DFT results

Task: estimate the r2SCAN result for Mo3WO12 [P1] (remark: doubtful: two programs disagree under PBEsol).
Answer: shortest distance from W to its first shell of neighbours 1.742 Å and longest distance from W to its first shell of neighbours 2.252 Å